PBEsol ΔSCF on r²SCAN+rVV10 geometries predicts that an F atom (bonded to Si; accepting an H bond from O) of intact adsorbed SiF2 on OH-terminated amorphous HfO2 (6.7 OH nm⁻²) (adsorbate coverage of 0.84 per nm²) (remark: its lab check passed, but had no case like this; one small patch, and a learned potential made the glass) has a BE(F 1s) relative to E_vac of the surface prior to adsorption (single-line experimental calibration) of 690.34 eV.
r²SCAN ΔSCF on r²SCAN+rVV10 geometries predicts that an F atom (bonded to Ti) of intact adsorbed TiF4 on bare α-Al2O3 (0001) substrate (adsorbate coverage of 0.73 per nm²) (remark: its lab check passed, but had no case like this; partly dissociated, with a bond stretched by over 18%; less sure, as electrons probably drifted into a level that the hole pulls down) has a BE(F 1s) relative to E_vac of the surface prior to adsorption (single-line experimental calibration) of 689.48 eV.